Simulation summary

compound, space group, method, net magnetization [μB per atom]
tetragonal TaAl₂Si, No. 139, r²SCAN, 0.0